Simulation summary

According to PET-MAD, on structures that it relaxed and DFT didn't, LaIrIn(10-10) surface [P-62m] (remark: on (10−10), nearest to In and Ir) has a barrier to splitting gaseous N2 by a learned potential, which relaxed the structures of 0.73 eV, a barrier to splitting adsorbed N2 by a learned potential, which relaxed the structures of 1.11 eV, a transition-state energy for splitting N2 by a learned potential, which relaxed the structures of 0.73 eV and an energy of N2's fragments side by side by a learned potential, which relaxed the structures of -0.25 eV. According to r2SCAN+rVV10, CsZr<sub>2</sub>P<sub>3</sub>(0001) surface [P-3m1] (another cut) has a surface energy of 1.07 J/m². At the r2SCAN+rVV10 level, Th5O8Te2 [I4/mmm] shows a density of 9.47 g/cm³, an energy above competing phases of 7 meV/atom and a cohesive energy of 7.69 eV/atom. According to r2SCAN meta-GGA, BaZrSi<sub>3</sub>O<sub>9</sub> [P-6c2] has a volume of 14.3 Å³ per atom. At the DFT code (PBEsol) level, Si: silicon with 1 B added and 4 Si removed, in charge state −2, structure 2e0083 shows an energy from the start of -1.65 eV. According to RPBE, RhPdIn<sub>2</sub>(110) surface [Fm-3m] has an adsorption energy of C by RPBE of 3.60 eV, an adsorption energy of CH3 by RPBE of 1.17 eV and an adsorption energy of C less that of CH3 by RPBE of 2.43 eV. According to r2SCAN+rVV10, BaGa<sub>2</sub>H<sub>2</sub> [P-3m1] has a formation energy of -0.57 eV per atom. At the r2SCANh level, TlCuSc2Se4 [R3m] shows a calculated least direct gap of 1.84 eV and a density of 5.94 g/cm³. According to r2SCAN meta-GGA, Ru<sub>2</sub>PtSiP [P3m1] has a magnetic moment of 0.00 μB per atom. At the VASP (PBE) level, a 10-µm-thick 3C-BN drift layer with a doping concentration of 5 × 10¹⁶ cm⁻³ shows a breakdown voltage of 1040 V, a peak field at breakdown of 5.24 MV/cm and a holes' ionisation threshold of 6.45 eV. According to r2SCAN+rVV10, CaPdH2 [P4/mmm] has a formation energy of -0.61 eV per atom. At the HSE06 hybrid DFT level, Cs<sub>2</sub>HfO<sub>3</sub> [Cmcm] shows a magnetic moment of 0.00 μB per atom. According to r2SCAN+rVV10, GeSiS3 [P21/c] has a volume of 23.2 Å³ per atom. At the r2SCAN meta-GGA level, B<sub>4</sub>AsP<sub>3</sub>(110) surface [P-43m] shows a surface energy of 1.93 J/m². According to our DFT code (r2SCAN), Mg-doped CuGaO<sub>2</sub> (10^20.65 cm⁻³) grown at 1100 °C with an anion share of 0.65 and a Cu share of 1 (remark: in holes, at the solubility limit) has a log10 of the doping limit per cm³ of 21.50. According to r2SCAN+rVV10, CsLuTe<sub>2</sub>(10-12) surface [P-3m1] has a surface energy of 0.40 J/m².